| Compound | Symmetry | Functional | Remark | Calculated band-gap energy [eV] |
|---|---|---|---|---|
| CuNi<sub>2</sub>Sr<sub>2</sub> | R-3m | r²SCAN+rVV10 | - | 0.00 |
| Al<sub>3</sub>ScYSi<sub>2</sub> | Cm | DFT-r2SCAN | - | 0.00 |
| Cr2CoIr5 | Amm2 | DFT-r2SCAN | - | 0.00 |
| Li3Pa2ZrSe6 | C2/m | DFT-HSE06 | - | 0.22 |
| MoDyO<sub>4</sub>F | P2<sub>1</sub>/c | DFT-HSE06 | 4f levels left out | 5.27 |
| SnAgLiCl<sub>6</sub> | P-31c | DFT-HSE06 | - | 2.96 |
| Rb2HgPdCl6 | I4/mmm | DFT-HSE06 | - | 1.86 |
| NiLa<sub>2</sub>O<sub>3</sub>F<sub>2</sub> | Cccm | DFT-HSE06 | - | 4.39 |
| lithium hexafluoroniobate (LiNbF<sub>6</sub>) | R-3 | DFT-HSE06 | - | 7.61 |
| RhBa<sub>6</sub>Se<sub>2</sub>Br<sub>3</sub> | C2/m | DFT-HSE06 | - | 0.00 |
| AlNaCs<sub>2</sub>Sb<sub>2</sub> | Ibam | DFT-HSE06 | - | 1.77 |
| Li2FeTeO6 | P1 | DFT-HSE06 | - | 1.47 |